Calculated properties

[BEEF-vdW on rev-vdW-DF2 geometries] hydroxyl-terminated α-Al2O3(1-102) (4.1 terminal + 4.1 bridging OH per nm²), ordered monolayer of the silanetriol C4H12O3Si (O-H* + R-Si(OH)3 → O-Si(OH)2R* + H2O, R = butyl), surface density 4.11 molecules per nm², 1 in each cell (remark: this kind of calculation missed its lab check; such changes were mostly too negative; the silanes aren't cross-linked): WF shift vs. uncoated substrate (flat-band vacuum-level step) = -0.06 eV
[HSE06 ΔSCF] Hf0.5Zr0.5O2/SiO2 bilayer on (001) silicon, Si atom (bonded to 4 O at 1.62 to 1.75 Å; 2.5 Å from the defect's centre; 1.7 Å into the amorphous SiO2 from the Si/SiO2 interface at the channel's lower face) at an O vacancy (charge +2; 1.7 Å into the amorphous SiO2 from the SiO2/Hf0.5Zr0.5O2 interface nearest the channel's lower face) in a stack (remark: atoms' shifts narrowly missed their lab check; one small model of the interface; the frozen core made Si's shifts 12% too large in test molecules; not converged with the cell's size): Si 2p core-level shift relative to the same atom in the defect-free structure = 0.82 eV
[r2SCAN+rVV10] bilayer of GaSe-type GaInS2 (S-Ga-In-S from the bottom) on GaSe-type GaInS2 (S-In-Ga-S from the bottom) in AbbA AccA stacking, stacking notation starts at the bottom, capitals mark anions (remark: not checked against measurements): stacking energy relative to AbbA BaaB = 75.45 meV per unit cell, perpendicular distance between facing atomic planes of neighbouring layers = 3.835 Å
[PBE0-D4//rev-vdW-DF2] crystalline CdBr2, layered structure, space group R-3m, 1 formula unit per primitive cell (remark: the same calculation in rev-vdW-DF2 missed its lab check on differences between like compounds; melting and decomposition are ignored; the volume may be wrong, to judge by measurements): log₁₀[p_vap(25 °C)/Pa] = -15.6, log₁₀[p_vap(350 °C)/Pa] = -0.4, log₁₀[p_vap(400 °C)/Pa] = 0.6, log₁₀[p_vap(450 °C)/Pa] = 1.4, temperature giving 1 Torr saturation vapor pressure over the solid = 767 K
[r2SCAN+rVV10 + transition-state theory with a kT/h prefactor] near-interface Si dangling bond with three C back-bonds at nitrided SiO2 on polar-face 4H-SiC, 0.7 Å into the 4H-SiC from interface 1, the Si face, (0001), of 4H-SiC against nitrided SiO2, total charge 0, reaction: Si-H + NH3 → Si-NH2 + H2 (remark: one path at one site in one model; an end point may not be fully relaxed; not checked against measurements): base-10 logarithm of the zero-point-corrected forward rate in s⁻¹ at 125 °C = 8.1, base-10 logarithm of the zero-point-corrected forward rate in s⁻¹ at 400 °C = 10.3
[r2SCAN meta-GGA] Ga3AlP4 (P-43m), interstitial Na, an ordered alloy: Na–Ga nearest-neighbour bond length for charge +1 = 2.54 Å
[r2SCAN+rVV10] amorphous InGaZnO4 surface model (OH coverage = 6.9 nm⁻²), band of the symmetric Ga-C stretch of CH3 bonded to Ga (one mode per cell) at the reacting site before the step O-GaMe2* + H2O → O-GaMe(OH)* + CH4 (earlier: GaMe3 binds at O-H and loses Me as CH4), 1.2 nm² surface cell (remark: not checked against measurements; one small patch, and a learned potential made the glass): IR intensity per cell from the dynamic dipole normal to the surface = 14 km/mol
[r2SCAN+rVV10] short-circuited W(110)/HfO2(001)/W(110) capacitor with a polar Pca2_1 film, 8 cation planes thick, bcc W strained to fit the film, abrupt single-domain model, polarization counted from cubic fluorite, with 1/2 O added for each outermost cation at its top interface, polarized toward the top interface, planes counted from the interface that the polarization points away from (remark: not checked against measurements): polar cation–anion offset (out of plane, cation plane no. 2) = 0.28 Å, polar cation–anion offset (out of plane, cation plane no. 3) = 0.30 Å, polar cation–anion offset (out of plane, cation plane no. 4) = 0.30 Å, polar cation–anion offset (out of plane, cation plane no. 5) = 0.30 Å, polar cation–anion offset (out of plane, cation plane no. 6) = 0.30 Å, polar cation–anion offset (out of plane, cation plane no. 7) = 0.30 Å
[HISS] a-HfO2/a-In2O3 interface with a nearby oxygen vacancy, 4.1 Å from interface 1 in a-HfO2, coordinated by 4 Hf (remark: one site in one model; shallow levels aren't counted; the defect moves or rebonds away from this site; a lower structure may be missing): stable charge q between the valence and conduction band edges of a-In2O3 = 2 e
[r2SCAN meta-GGA] purple gold (AuAl2) (Fm-3m, no. 225), solute Sc atoms, rich limits from the elemental reference phases or the onset of spontaneous vacancy formation, neglecting secondary compound phases (remark: this method missed its lab check): equilibrium Ea for Al-vacancy-assisted diffusion from the ground-state site, Au-rich = 2.13 eV, Q (V_Al mechanism, equilibrium, Al-rich, from the most stable site) = 2.85 eV
[ωB97M-V//ωB97X-D3(BJ)] gaseous Pd(NH2)(acac), name: (acetylacetonato)(amido)palladium: contribution of nitrogen 2p atomic orbitals to the molecular orbital that loses an electron on vertical ionization = 59 %, contribution of palladium 4d atomic orbitals to the molecular orbital that loses an electron on vertical ionization = 27 %, contribution of oxygen 2p atomic orbitals to the molecular orbital that loses an electron on vertical ionization = 6 %, RMS radius of the vertically ionized orbital = 1.6 Å
[LC-ωPBE-D3(BJ)/SMD//B3LYP-D4] aqueous reaction of HF with the In-silicate model cluster [In(OH)3-OSi(OH)3]⁻ to break the In-O bond, +3 explicit H₂O, c(etchant) = 1 mol/L, metal first coordinates the entering group, alternative to the most favorable path found (remark: this method missed its lab check; the metal has fewer neighbors than in many solids, so may react far more easily than its film; the metal may hold too few waters; ωB97M-V's barriers on metals are below measured ones; forms with a further bridge, which can be much lower, were left out): overall free-energy barrier ΔG‡ (25 °C, largest climb from the reactants or any earlier minimum) = 31.0 kJ/mol
[harmonic free energies on optB88-vdW//rev-vdW-DF2] NH3 adlayer on Al-terminated NiAl(100), supercell area of 1.0 nm² (remark: not checked against measurements; rough, and ignores reactions): thermodynamic equilibrium coverage (T = 200 °C, p = 10 Pa NH3) = 3.0 per nm², thermodynamic equilibrium coverage (T = 300 °C, p = 10 Pa NH3) = 0.0 per nm², thermodynamic equilibrium coverage (T = 400 °C, p = 10 Pa NH3) = 0.0 per nm²
[ωB97M-V//ωB97X-D3(BJ)] the gas-phase dissociation SeCl(NHtBu)⁻ (in loosely held pieces) → Se(NHtBu)⁻ + Cl (remark: not checked against measurements): 0 K dissociation energy = 3.03 eV
[r2SCAN-D4//ωB97X-D3(BJ)] gas-phase dissociative electron attachment e⁻ + TeH(NHtBu) → TeH⁻ + NHtBu (remark: not checked against measurements): 0 K thermochemical limit for the reaction = -0.24 eV
[harmonic transition-state theory on optB88-vdW//rev-vdW-DF2] decomposition of surface-bound CF2O to surface-bound CF2 and oxygen adatom on Rh(100) (remark: the same calculation in rev-vdW-DF2 missed its lab check on barriers): base-10 logarithm of the forward reaction rate constant in s⁻¹ at 200 °C = 4.0, base-10 logarithm of the forward reaction rate constant in s⁻¹ at 300 °C = 5.6, base-10 logarithm of the forward reaction rate constant in s⁻¹ at 400 °C = 6.8, base-10 logarithm of the per-site reverse rate constant in s⁻¹ at 300 °C and unit coverages = 3.6, log10 of the reaction probability per gas-surface collision at 300 °C = -4.8
[LAK on r2SCAN geometries] a-InGaO (In:Ga = 1:2), Ga atom (bonded to 4 O at 1.82 to 1.88 Å) (the higher in coupling of 2 such), quenched sample no. 8, free of defects (remark: such values missed their lab check; a learned potential made the glass): ⁷¹Ga quadrupole coupling C_Q (eQV_zz/h) = 13.5 MHz
[ωB97M-V/SMD//B3LYP-D4] transition state in the aqueous oxidation of the Ge-H bond of Ge(GeH3)3-H (a cluster model of germanium) by peracetic acid with HF, 3 further explicit waters, etchant at 1 mol/L, its parts already together, one-step oxidation; at this point: Ge-O forms, H-O forms, Ge-H breaks and O-O breaks (remark: probably too high, as this functional overestimates saddles with a long O-O bond): Wiberg bond index of the Ge–H bond to the leaving group = 0.70, IAO atomic charge at the Ge centre = 0.05 e, IAO charge q(H) of the leaving atom = 0.02 e, bond order (Wiberg) of the nascent Ge–O bond = 0.10
[HSE06 on r2SCAN geometries] a-GaZnO (Ga:Zn = 1:1), Ga atom (bonded to 4 O; to 5 O without the defect; 2.29 Å from the defect) at an O vacancy holding one H (charge -1; as H on metal; the missing O was bonded to 2 Ga and 2 Zn; nearest metals Ga at 1.7 Å, Zn at 2.1 Å, Ga at 2.3 Å, Zn at 2.4 Å and Zn at 2.8 Å) (remark: such values missed their lab check; a learned potential made the glass; it may ionize in a larger cell; metals trap two of the electrons): ⁷¹Ga quadrupole coupling C_Q (eQV_zz/h) = -21.5 MHz
[RPBE//r2SCAN+rVV10] α-cristobalite SiO2(101) with 4.9 single silanols per nm², etch step (*O)2SiF2 + HCl(g) + H2O(g) → (*O)SiClF2 + *OH + H2O(g) (HCl breaking the Si-O back bond, with H2O as the proton's relay; once the site has reacted with 1 HF), 1.63 nm² cell (remark: not checked against measurements; a proton is already shared or passed in the adsorbed state): total binding energy of the two co-adsorbed molecules before reaction (negative if bound) = -0.35 eV
[r2SCAN molecular dynamics] β-Si3N4(0001) surface with 6.0 OH/nm² and 6.0 NH/nm², one impact of a neutral 25 eV Ar atom, incident along the normal, on a line that passes 1.51 Å from H 1.1 Å above the top and 0.44 Å from H 0.5 Å above the top, slab at 0 K (remark: not checked against measurements; one trajectory, not a mean): final count N_broken of broken slab bonds = 0.00
[LC-ωPBE-D3(BJ)/SMD//B3LYP-D4] the aqueous cleavage of the Si-Ge bond of SiF3-Ge(SiH3)3 (a cluster model of SiGe) by water, 3 further explicit waters, in pure water, associative path (remark: this method missed its lab check): reactant-complex free energy at 25 °C, referenced to the free reactants = 22.0 kJ/mol, G(TS1) − G(separated reactants) for Si–O bond formation with H transfer at 25 °C = 55.5 kJ/mol, Gibbs free energy of the first intermediate (adduct) relative to the separated reactants at 25 °C = 4.6 kJ/mol, ΔG‡(TS2) with respect to the separated reactants for Si–Ge bond scission at 25 °C = 71.3 kJ/mol, ΔG of the second intermediate vs. separated reactants (bond broken, new group bound to the center, 25 °C) = 57.0 kJ/mol, Gibbs energy ΔG of the post-reactive complex relative to the reactants at infinite separation (25 °C) = -59.9 kJ/mol
[harmonic transition-state theory on rev-vdW-DF2] CH3CH2CH2C(ads) → CH3CH2CHC(ads) + H(ads) on CoSi2(110) with mixed Co/Si termination (remark: this method missed its lab check on barriers): base-10 logarithm of the forward reaction rate constant in s⁻¹ at 200 °C = 4.9, base-10 logarithm of the forward reaction rate constant in s⁻¹ at 300 °C = 6.2, base-10 logarithm of the forward reaction rate constant in s⁻¹ at 400 °C = 7.2, base-10 logarithm of the per-site reverse rate constant in s⁻¹ at 300 °C and unit coverages = 8.5
[PBEsol on r2SCAN geometries] interstitial Bi in amorphous W64B20N16, geometry-optimized from the largest cavities, site average (remark: not checked against measurements; a learned potential made the glass): solution energy with bulk bismuth as the reference state = 2.77 eV
[HSE06 on r2SCAN geometries] one extra Ge atom in porous carbon-doped silicon oxide (SiCOH) with two methyl groups for each three Si, net charge 0, mean of per-cell minimum-energy sites (remark: not checked against measurements; the glass is a bond-switching model): E_sol vs. isolated Ge atom = -1.90 eV
[r2SCAN with HSE06 band edges] ordered Hf0.5Zr0.5O2 (P-1, no. 2), interstitial Mn, atomically ordered alloy (remark: a lower state may be missing; such peaks were too low in GaN): PL peak position for radiative electron capture by the +3 charge state = 2.06 eV
[PBE0-D3(BJ)/SMD//B3LYP-D4 with no outer waters] aqueous conversion of [Ce(C7H3NO4)(H2O)6]⁺ (capped square antiprismatic, doublet, ligand bound by 2 carboxyl O and 1 ring N) to [Ce(C7H3NO4)(H2O)4]⁺ (capped trigonal prismatic, doublet, ligand bound by 2 carboxyl O and 1 ring N), balanced by liquid water; ligand, in any protonation state: dipicolinate (remark: not checked against measurements): standard free energy change ΔG° at 25 °C = 2.7 kJ/mol
[r2SCAN meta-GGA] tungsten semicarbide (W2C) (P-31m, no. 162), N hopping between interstitial positions, N on the C site with that atom kicked out in the ground state, at the highest saddle point for 3D diffusion, where N has 6 W and 1 C neighbors and host C is off-lattice: nearest N–W separation = 2.09 Å, nearest N–C separation = 2.67 Å, offset of the nitrogen atom from the closest occupied tungsten site (perfect-crystal position) = 2.00 Å, off-centre distance of N from the nearest C vacancy site = 2.2 Å
[DFT (PBEsol)] uncovered (0001) face of ruthenium, band of the bend of CH bonded to two C and two Ru (mixed with the bend of CH bonded to two C and Ru; the highest in wavenumber of 3 such; one mode per cell) at the reacting site after the step RuCp2 → C10H9Ru* + H* (RuCp2 dissociates at a C-H bond of a ring), 1.0 nm² surface cell (remark: such values missed their lab check in r2SCAN+rVV10; the product may have lower forms): harmonic frequency = 1196 cm⁻¹
[binary-encounter-Bethe (BEB) theory on Hartree-Fock orbitals with an ωB97M-V threshold] gaseous PbO, name: lead monoxide (remark: not checked against measurements; its ionization threshold is unsure; too low, as an outer core shell is left out): ionization rate constant Kiz for Maxwellian electrons at Te = 2 eV = 3.8e-16 m³/s, ionization rate constant Kiz for Maxwellian electrons at Te = 3 eV = 2.5e-15 m³/s, ionization rate constant Kiz for Maxwellian electrons at Te = 5 eV = 1.3e-14 m³/s
[r2SCAN meta-GGA] a-InGaO (In:Ga = 1:1), O atom (bonded to 2 In and 1 Ga; 1.76 Å from the defect) at an O vacancy holding two H (charge +2; as one H on metal and a hydroxyl; the missing O was bonded to 3 In and 1 Ga; nearest metals In at 2.0 Å, In at 2.2 Å, Ga at 2.4 Å, In at 2.8 Å and In at 3.8 Å) (remark: such values missed their lab check; a learned potential made the glass): ¹⁷O C_Q = 4.82 MHz, electric-field-gradient (EFG) asymmetry η = 0.02
[r2SCAN meta-GGA] sinoite (disilicon dinitride oxide), B incorporated on the Si sublattice next to B incorporated on the Si sublattice, most stable geometry for each charge state (remark: the supercell may bias an open shell's anisotropy; not checked against measurements): min eig(Pij), elastic dipole tensor, q = -1, EF − E_VBM = 0 (positive for expansion) = -16.0 eV, median eigenvalue of Pij for q = -1 and EF = Ev (positive = lattice expansion) = -12.9 eV, largest elastic dipole eigenvalue at charge -1, Fermi energy at the valence-band maximum (positive if the lattice expands) = -11.9 eV